Simulation summary

[r2SCAN ΔSCF on r2SCAN+rVV10 geometries] Br-terminated Si(100)-(2×1) (one Br per dimer atom), surface Si atom (bonded to Br and 3 Si; 2.1 Å below the surface's top heavy atom; one of 8 alike) (remark: its lab check passed, but had no case like this): silicon 2p3/2 ionisation energy referred to the vacuum level and calibrated against one measured line = 105.45 eV, Si 2p3/2 relative binding energy (substrate line set to zero) = 0.76 eV, initial-state contribution to the Si 2p3/2 core-level shift relative to the substrate peak = 0.60 eV, ΔBE_final(Si 2p3/2) vs. substrate peak = 0.16 eV